{"formula": "W2B", "sg": "I4/mcm", "case": "(101) surface, 9.0 Å film", "xc": "PW91", "work function [eV]": 4.39}
{"formula": "ε-tantalum(III) nitride (10-10) surface", "sg": "P-62m", "case": "11.9 Å thick layer", "measured": "TaN (phase not stated): work function = 4.3 eV (film, approximate, gate metal)", "xc": "r2SCAN+SOC", "work function [eV]": 4.54}
{"formula": "MoTiC (100) surface", "sg": "I-4m2", "case": "8.5 Å thick layer", "xc": "GGA-PBEsol", "work function [eV]": 4.09}
{"formula": "MoP (molybdenum monophosphide)", "sg": "P63/mmc", "case": "(10-10) surface plane, 11.0 Å thick layer", "xc": "DFT-LDA", "work function [eV]": 4.99}
{"formula": "ScHf3", "sg": "P63/mmc", "case": "(0001) surface, 5.0 Å film", "xc": "PW91", "work function [eV]": 4.02}
{"formula": "Nb2CP MAX phase (11-20) surface", "case": "6.5 Å thick layer", "xc": "rev-vdW-DF2", "work function [eV]": 4.46}
{"formula": "Sn3Au (110) surface", "sg": "P4/mmm", "case": "4.2 Å thick layer", "xc": "DFT-LDA", "work function [eV]": 4.94}
{"formula": "CoFe4", "case": "(100)-oriented slab, ~11 Å thick ({211} of the parent cubic lattice), outermost Fe replaced by Mn", "xc": "GGA-PBEsol", "work function [eV]": 4.21}
{"formula": "CdCl2-type cobaltous chloride", "case": "two-dimensional (2D) nanosheet, 1-layer", "xc": "DFT-LDA", "work function [eV]": 5.82}
{"formula": "PbSiGe2", "sg": "Cm", "case": "(010) surface, 6.3 Å film", "xc": "DFT-LDA", "work function [eV]": 4.35}
{"formula": "L12 AlFe3", "sg": "Pm-3m", "case": "(111) surface, 4.2 Å film", "xc": "r2SCAN+rVV10", "work function [eV]": 4.91}
{"formula": "NaBiS2 (sodium bismuth disulfide)", "case": "(11-20)-oriented slab, ~8 Å thick ({110} of the parent cubic lattice), outermost Bi replaced by Ti", "xc": "LAK", "work function [eV]": 3.48}